Computed values

* BaBi₂ (space group P2₁/m): DFT-HSE06 volume 38 Å³ per atom
* InGaZnO₄ (IGZO) (space group R3m): DFT-r2SCAN volume 12 Å³ per atom